Calculated properties

YBiO2S [P3m1]
functional: DFT (r2SCAN)
m_e* in the ab plane: 0.60 m0
electron effective mass along c: 0.72 m0

CsRbNaCl3 [P2_1/m]
functional: r2SCAN+rVV10
electron effective mass in a direction tilted 7 degrees from the perpendicular to the ab plane: 0.42 m0
m_e*[010]: 0.43 m0
electron effective mass at 7° from the a axis: 0.46 m0

Sr2CeInS5 [Cmc2_1]
functional: r2SCAN+rVV10
a-axis electron effective mass: 0.26 m0
electron effective mass along c: 0.43 m0
m_e*[010]: 1.2 m0

Mg2FeWO6 [P2_1/c]
functional: r2SCAN+U
electron effective mass m_e* at 10° to [10−1]: 2.0 m0
electron effective mass m_e* at 27° to [101]: 2.8 m0
m_e*[010]: 4.1 m0

SrGa2Si2O8 [C2/c]
functional: DFT (r2SCAN)
electron effective mass at 16° from the a axis: 0.48 m0
conduction-band effective mass normal to that direction: 0.47 m0

WOF3 [C2/m]
functional: r2SCAN+U+rVV10
electron effective mass m_e* at 19° to [101]: 0.21 m0
electron effective mass m_e* at 19° to [10−1]: 1.2 m0

SrZnV2O7 [P2_1/c]
functional: DFT (r2SCAN)
electron effective mass m_e* at 20° to [101]: 2.7 m0
m_e*[010]: 4.1 m0
electron effective mass m_e* at 15° to [10−1]: 7.7 m0

Na3SnSiO4(BO3) [P21/m]
functional: DFT (r2SCAN)
m_e*[010]: 0.45 m0
electron effective mass m_e* at 20° to [101]: 0.52 m0
electron effective mass m_e* at 9° to [10−1]: 0.56 m0

BaAg2ZnF8 [P-1]
functional: DFT (r2SCAN)
effective electron mass at 20° to the b* axis: 9.1 m0
electron effective mass m_e* at 16° to [11−1]: 18 m0

PrNdH2I4 [P-6m2]
functional: r2SCAN+rVV10
m_e* in the ab plane: 1.4 m0
electron effective mass along c: 0.57 m0

barium cobalt vanadate [R-3]
functional: r2SCAN+U
m_e* in the ab plane: 2.8 m0
electron effective mass along c: 10 m0

Cs2CuI2Br4 [I4/mmm]
functional: r2SCAN+rVV10
m_e* in the ab plane: 1.1 m0
electron effective mass along c: 0.80 m0

K6FeBr8 [I4/mmm]
functional: r2SCAN+U+rVV10
m_e* in the ab plane: 30 m0

Cs2MgZn2Se4 [C2/m]
functional: r2SCAN+rVV10
m_e*[010]: 0.22 m0
electron effective mass perpendicular to the bc plane: 0.24 m0
electron effective mass along c: 0.27 m0

NaCuNpSe3 [Cmcm]
functional: DFT (r2SCAN)
a-axis electron effective mass: 2.4 m0
electron effective mass along c: 6.5 m0
m_e*[010]: 46 m0

CsNpCl6 [R-3m]
functional: r2SCAN+rVV10
m_e* in the ab plane: 25 m0
electron effective mass along c: 44 m0